| compound | symmetry | case | theory | remark | result |
|---|---|---|---|---|---|
| trigonal AcMoGeO6 | P312 | neutral interstitial germanium (Ge_i), calculated in a cell of 27 atoms | DFT (PBEsol) | doubtful | DOS within ~0.4 eV of E_F 0.241 states/eV per atom; degree of spin polarisation around E_F 41.64 %; total spin magnetic moment of the cell 2.608 μB; maximum local spin moment 1.347 μB |
| cubic MgTiIrRh | F-43m | substitutional platinum on the rhodium site (Pt_Rh), sublattice concentration 1/8 | r2SCAN-L | - | DOS within ~0.4 eV of E_F 0.416 states/eV per atom |
| cubic TiNb15 | Pm-3m | neutral missing niobium atom (V_Nb) (site 1 of 4), calculated in a cell of 32 atoms | HSE06 hybrid DFT | - | DOS within ~0.4 eV of E_F 1.067 states/eV per atom |
| trigonal La3Rh2In3 | P31m | substitutional cadmium on the indium site (Cd_In), sublattice concentration 1/9 | rev-vdW-DF2 | - | DOS within ~0.4 eV of E_F 0.718 states/eV per atom |
| cubic Co2AlGe | Fm-3m | neutral aluminum antisite on the germanium site (Al_Ge), calculated in a cell of 32 atoms | DFT (PBEsol) | - | DOS within ~0.4 eV of E_F 0.505 states/eV per atom; degree of spin polarisation around E_F 20.18 %; total spin magnetic moment of the cell 8.508 μB; maximum local spin moment 0.577 μB |
| hexagonal molybdenum mononitride | P63/mmc | - | DFT (PBEsol) | - | DOS within ~0.4 eV of E_F 0.412 states/eV per atom |
| monoclinic ordered Pt3Ge1.5Si0.5 | C2/m | neutral platinum antisite on the germanium site (Pt_Ge) (8-fold site), calculated in a cell of 30 atoms | r2SCAN meta-GGA | - | DOS within ~0.4 eV of E_F 0.324 states/eV per atom |
| tetragonal MgAu14Al | P4/mmm | substitutional platinum on the gold site (Pt_Au) (site 4 of 5), sublattice concentration 1/28 | DFT-LDA | - | DOS within ~0.4 eV of E_F 0.323 states/eV per atom |
| hexagonal Sc5Sb3S | P63/mcm | substitutional indium on the scandium site (In_Sc) (8-fold site), doped with 5% indium | r2SCAN meta-GGA | - | DOS within ~0.4 eV of E_F 0.672 states/eV per atom |
| orthorhombic ZrTiN | Pmmn | substitutional hafnium on the zirconium site (Hf_Zr), doped with 25% hafnium | v2-sregTM | - | DOS within ~0.4 eV of E_F 0.681 states/eV per atom |
| tetragonal Pt3Al | P4/mbm | substitutional tantalum on the platinum site (Ta_Pt) (site 3 of 3), sublattice concentration 1/24 | HSE06 hybrid DFT | - | DOS within ~0.4 eV of E_F 0.322 states/eV per atom |
| monoclinic ordered Si0.5Sn0.5 | Cm | - | r2SCAN meta-GGA | - | DOS within ~0.4 eV of E_F 0.065 states/eV per atom |